Calculated properties

We ran transition-state theory on rev-vdW-DF2//r2SCAN+rVV10 (no better than guessing on published processes) on the initial uptake of MoCl5 after the inhibitor butyl(dimethylamino)dimethylsilane (100 Pa; a layer with a one-molecule gap in each cell wherever it stays) on bare Mo(110) versus amorphous SiO2 with 4.1 OH per nm² (precursor at 10 Pa) (remark: this method missed its lab check on sticking probabilities; first steps on ideal surfaces, not a film's selectivity; one patch of a glass that a learned potential made; the slab has a lower form; this approach missed its lab check on selectivity; uptake on Mo(110) is rough; uptake on SiO2 is rough) and found that its log10 of the uptake rate ratio of Mo(110) to SiO2 at 250 °C is 5.9 and its log10 of the uptake rate ratio of Mo(110) to SiO2 at 400 °C is 5.7.